Calculated properties

crystal; symmetry; case; functional; remark; result
MgO; Fm-3m; Hg on Mg's site, net spin 0 μB at charge 0 and 1 μB at charge -1; hybrid DFT (HSE06); such energies were too low in their lab check; "vertical absorption energy for exciting an electron from the defect at charge -1 to the conduction band 2.15 eV; vertical PL energy, valence band hole captured by the defect at q = -1 4.39 eV"
4H-SiC; -; Ruᵢ defect, net spin 1 μB at charge +1 and 0 μB at charge 0, in a metastable form at charge 0; hybrid DFT (HSE06); "one charge is never the lowest (negative U); a lower electronic state was found; such energies were too low in their lab check"; "vertical absorption energy for exciting an electron from the defect at charge 0 to the conduction band 1.34 eV; vertical PL energy, valence band hole captured by the defect at q = 0 1.80 eV"